Calculated properties

When one impact of a neutral 25 eV Kr atom on Si(100)-(2×1), with one Br on each dimer atom (incident along the normal, aimed at a point 0.1 Å from the highest Si atom, on a line that passes 0.77 Å from Br 2.1 Å above the top and 0.10 Å from Si at the top, slab at 0 K, depths below the host's highest atom, negative above it) is calculated with r2SCAN molecular dynamics (remark: one trajectory, not a mean), the gain in potential energy (at 1.3 fs) is -0.02 eV, the gain in potential energy (at 9.8 fs) is 0.04 eV, the gain in potential energy (at 18.4 fs) is 0.69 eV, the gain in potential energy (at 27.3 fs) is 4.55 eV, the gain in potential energy (at 38.4 fs) is 11.62 eV and the gain in potential energy (at 41.3 fs) is 10.41 eV.
We ran PBEsol on rescaled r2SCAN geometries on a free-standing 0.75 nm thick (100) film of OsAl (Pm-3m) (5 atomic layers, both faces Al-terminated, 300 K, current along [010]) (remark: not checked against measurements) and found that its ballistic conductance per width is 5.77 G₀/nm, its ballistic conductance per cross-sectional area is 0.597 ×10¹⁵ S/m², its ratio to the bulk's ballistic conductance per area is 0.472 and its ratio to the bulk's conductivity (at the same constant relaxation time) is 0.416.
We ran HSE06-D3(BJ)//r2SCAN+rVV10 on the ligand transfer F* + SiCl2(CH3)2 → Cl* + SiFCl(CH3)2, which hands Cl to a top Ca atom (originally bonded to 7 F) on CaF2 surface with (111) orientation (cell area 1.52 nm²) (remark: r2SCAN+rVV10 missed its lab check on barriers; a lower path may exist) and found that its activation barrier (from the adsorbed state) is 0.45 eV, its transition-state energy (relative to the separated reactants) is -0.14 eV, its reverse barrier (from an intermediate) is 1.19 eV and its overall barrier (largest rise from any state to a later one, desorption included) is 0.63 eV.
When a Ge3≡Ge• dangling bond near the GeO2/Ge(001) interface (1.5 Å into the Ge from interface 2, total charge 0, reaction: Ge-H + HF → Ge-F + H2) is calculated with r2SCAN (remark: one path at one site in one model; the reactants have a lower arrangement; only H's modes are counted; not checked against measurements), the zero-point correction to the forward barrier (with hydrogen) is -0.107 eV, the zero-point correction to the forward barrier (with deuterium) is -0.076 eV, the zero-point correction to the reverse barrier (with hydrogen) is -0.011 eV, the zero-point correction to the reverse barrier (with deuterium) is -0.008 eV, the zero-point correction to the reaction energy (with hydrogen) is -0.096 eV and the zero-point correction to the reaction energy (with deuterium) is -0.068 eV.
We ran r2SCAN on the Y_Zr–N_O pair in HfZrO4 (Pc) (ferroelectric orthorhombic phase with alternating (001) planes of Hf and Zr, q = 0, at the O site neighboring 2 Hf at 2.04–2.13 Å and 1 Zr at 2.17 Å) (remark: such values missed their lab check) and found that its initial-state O 1s binding-energy shift from the perfect crystal (one atom 3.1 Å from the defect's centre) is -0.30 eV, its initial-state O 1s binding-energy shift from the perfect crystal (one atom 3.3 Å from the defect's centre) is -0.10 eV, its initial-state O 1s binding-energy shift from the perfect crystal (one atom 3.5 Å from the defect's centre) is -0.17 eV, its initial-state O 1s binding-energy shift from the perfect crystal (one atom 3.8 Å from the defect's centre) is -0.14 eV and its initial-state O 1s binding-energy shift from the perfect crystal (one atom 4.2 Å from the defect's centre) is 0.04 eV.
We ran transition-state theory with Eckart tunneling on ωB97M-V//ωB97X-D3(BJ) on the gas-phase abstraction Cu(hfac)(vtms) + H → Cu(Si(CH2)(CH3)2(CHCH2))(hfac) + H2 (hfac: hexafluoroacetylacetonate, vtms: vinyltrimethylsilane, SiC5H12) (remark: not checked against measurements) and found that its log10 of the rate constant in cm³ molecule⁻¹ s⁻¹ (100 °C, high-pressure limit) is -15.8, its log10 of the rate constant in cm³ molecule⁻¹ s⁻¹ (200 °C, high-pressure limit) is -14.7, its log10 of the rate constant in cm³ molecule⁻¹ s⁻¹ (300 °C, high-pressure limit) is -14.0 and its log10 of the rate constant in cm³ molecule⁻¹ s⁻¹ (400 °C, high-pressure limit) is -13.5.
We ran HISS on N on O's site in alpha-Al2O3 (R-3c) (net spin 0 μB at charge +3 and 1 μB at charge +2) (remark: it has rearranged away from the named sites; a lower electronic state was found; such values missed their lab check) and found that its vertical emission energy if radiative (electron capture at charge +3) is 2.17 eV and its vertical photoionization energy (hole release from charge +3) is 7.28 eV.
When an O atom (bonded to 1 In and 3 Zn; 2.73 Å from the defect) at interstitial H (charge -1; as a hydroxyl; nearest metals Zn at 2.4 Å, In at 2.5 Å, Zn at 2.6 Å, In at 2.7 Å and Zn at 2.7 Å) in non-crystalline In-Zn oxide of metal composition In:Zn = 1:2 is calculated with r2SCAN (remark: such values missed their lab check; a learned potential made the glass; it may ionize in a larger cell; metals trap two of the electrons, and in HSE06 such forms are almost never as stable as charge +1), the quadrupole coupling C_Q of ¹⁷O is 0.84 MHz and the field-gradient asymmetry η is 0.74.
We ran r2SCAN on V-substituted Si3Ge (P-4m2, 2.08% of Si atoms replaced, dopant density 7.5×10²⁰ cm⁻³) (ordered alloy host, neutral periodic dopants, site surrounded by 2 Si and 2 Ge, undoped r2SCAN lattice kept, Wyckoff site symmetry mm2, no SOC) (remark: not checked against measurements; another form is close in energy, and other methods may prefer it; other states lie between the host-like edges) and found that its calculated change in the band gap on doping (between the host-like band edges) is 0.253 eV.
When an In atom (bonded to 6 O; 3.63 Å from the defect) at an O vacancy holding two H (charge 0; as two H on metals; the missing O was bonded to 1 In and 2 Zn; nearest metals Zn at 1.9 Å, In at 2.1 Å, Zn at 2.1 Å, Zn at 2.8 Å and Zn at 3.0 Å) in amorphous In-Ga-Zn-O (In:Ga:Zn = 5:1:6) is calculated with LAK on r2SCAN geometries (remark: such values missed their lab check, which had only other elements; a learned potential made the glass; includes a lasting rearrangement of the glass), the quadrupole coupling C_Q of ¹¹⁵In is -101 MHz.
When one Kr atom in InGaZnO4 in non-crystalline form (at one cell's bottleneck, in a ring of 3 Ga, 2 In, 1 Zn and 6 O atoms, centred 0.95 Å from the nearest atom of the undisturbed glass, closest contact Kr to Zn 2.45 Å, at the transition state) is calculated with r2SCAN+rVV10 (remark: a learned potential made the glass; bonds of the glass change; one of the path's saddles is unconfirmed, so the barrier may be too low; a lower path may be missing), the harmonic wavenumber of the guest with the glass held still (highest mode) is 220 cm-1 and the harmonic wavenumber of the guest with the glass held still (2nd highest mode) is 150 cm-1.
When Zn2SnO4 (P4122) doped to 1.5×10²¹ cm⁻³ with Al on the Zn sublattice (6.25% of sites) (neutral dopants periodically arranged on sites of symmetry 2 with 6-fold oxygen coordination, undoped lattice constants from r2SCAN, SOC omitted) is calculated with HSE06 on r2SCAN geometries (remark: not checked against measurements), the Fermi level above the conduction band edge (undoped host with as many electrons in rigid bands) is 1.385 eV and the density of states at the Fermi level (undoped host with as many electrons in rigid bands) is 2.2e+21 per eV per cm³.
We ran r2SCAN+rVV10 on SnS2 (P-3m1) (1T polytype, uniaxial tension along [0001], all other stress components relaxed) and found that its transverse strain (along [2-1-10], at 10% tensile strain) is -0.3 %, its transverse strain (along [2-1-10], at 11.2% tensile strain) is -0.3 %, its transverse strain (along [2-1-10], at 12.5% tensile strain) is -0.3 %, its transverse strain (along [2-1-10], at 15% tensile strain) is -0.3 % and its transverse strain (along [2-1-10], at 17.5% tensile strain) is -0.3 %.
We ran r2SCAN+rVV10 on a gain peak (mostly the O-H stretch of hydrogen-bonded OH bonded to Si) in the infrared difference spectrum (after less before, reacting groups only, field normal to the surface, 20 cm-1 line width) of the step O-Hf(C5H5)(OH)2* + H2O → O-Hf(OH)3* + CpH (earlier: HfCp(NMe2)3 binds at O-H and loses NMe2 as HNMe2, then H2O replaces the grafted group's NMe2 with OH, releasing HNMe2 (twice)) on α-cristobalite SiO2(101) with 4.9 single silanols per nm² (1.6 nm² cell) (remark: not checked against measurements; the product may have lower forms) and found that its infrared intensity gained (per cell, as that of one line of the same height) is 440 km/mol.
When diffusion of the pair of substitutional As and a vacancy on Si sites along the coincidence interface of tetragonal MoSi2(110) with Ti-terminated TiN(111) (matched at 4:9 surface cells, rotated by 0.1°, TiN strained by 0.9% and 0.6%) is calculated with r2SCAN (remark: this method missed its lab check; an idealized interface), the segregation energy from the same defect in bulk MoSi2 (negative if bound) is -1.29 eV.
When interstitial Zn in alpha-quartz GeO2 (P3121) (in the lowest form on its migration path) is calculated with r2SCAN (remark: a rival form or path lies close; not checked against measurements), the lowest principal value of the elastic dipole (positive if it expands the crystal) (charge +2, Fermi level at the valence band top) is 0.4 eV, the middle principal value of the elastic dipole (positive if it expands the crystal) (charge +2, Fermi level at the valence band top) is 2.8 eV and the highest principal value of the elastic dipole (positive if it expands the crystal) (charge +2, Fermi level at the valence band top) is 3.1 eV.